Formula & Symmetry & System & Theory & Result \\
\hline
RhZn$_5$ & Immm & (011)-oriented surface, Zn termination above Rh and, on the other side, Zn termination above Zn and Zn & r2SCAN & mean surface energy 1.28 J/m²; mean tensile surface stress averaged over directions 2.9 N/m \\
GdTl$_3$ & Pm$\bar{3}$m & (110)-oriented surface, 2 Tl termination above GdTl and, on the other side, GdTl termination above 2 Tl & r2SCAN & mean surface energy 0.72 J/m²; mean tensile surface stress averaged over directions 0.9 N/m \\
LaMgPd2Ge2 & P-3m1 & (0001) surface, ending in La over Ge and, on the other side, ending in Ge over Pd & r2SCAN & mean surface energy 1.35 J/m²; mean tensile surface stress averaged over directions 0.5 N/m \\
CrRhAs & P$\bar{6}$2m & (10$\bar{1}$0)-oriented surface, Cr termination above As & r2SCAN & mean surface energy 1.53 J/m²; mean tensile surface stress averaged over directions 1.6 N/m \\
Al$_2$BiSb & I$\bar{4}$2d & (101)-oriented surface, a half-occupied layer of Bi termination above Al & r2SCAN+rVV10 & mean surface energy 0.83 J/m²; empty surface states below conduction bottom 0.56 eV; mean tensile surface stress averaged over directions 1.8 N/m \\
Ti$_8$Al$_4$CN$_3$ & P$\bar{3}$m1 & (0001)-oriented surface, Ti termination above C and, on the other side, Al termination above Ti, N, Ti, Al, Ti, N, Ti, Al and Ti & r2SCAN & mean surface energy 2.28 J/m²; mean tensile surface stress averaged over directions 2.5 N/m \\
Ta2N & P-31m & (11-21) surface, ending in 3 Ta over 2 N and, on the other side, ending in N over 3 Ta & r2SCAN & mean surface energy 2.47 J/m²; mean tensile surface stress averaged over directions 2.7 N/m \\
AlPSe$_4$ & P$\bar{4}$2c & (103)-oriented surface, 2 Se termination above Al, a half-occupied layer of Se and 2 Se and, on the other side, a half-occupied layer of Se termination above 2 Se & r2SCAN+rVV10 & mean surface energy 0.32 J/m²; mean tensile surface stress averaged over directions 0.0 N/m \\
Gd$_2$Ni$_2$In & Cmmm & (010)-oriented surface, In termination above Gd and, on the other side, Gd termination above Ni & r2SCAN & mean surface energy 1.19 J/m²; mean tensile surface stress averaged over directions 0.7 N/m \\
Ti$_2$InC MAX phase & - & (0001)-oriented surface, In termination above Ti and, on the other side, Ti termination above C & r2SCAN & mean surface energy 1.89 J/m²; mean tensile surface stress averaged over directions 2.0 N/m \\
Yb$_2$Pb & P6$_3$/mmc & (0001)-oriented surface, YbPb termination above Yb and, on the other side, Yb termination above YbPb & r2SCAN & mean surface energy 0.85 J/m²; mean tensile surface stress averaged over directions 0.6 N/m \\
LaPd$_2$Si$_2$ & I4/mmm & (101)-oriented surface, Pd termination above Si and, on the other side, La termination above Pd & r2SCAN & mean surface energy 1.47 J/m²; mean tensile surface stress averaged over directions 1.1 N/m \\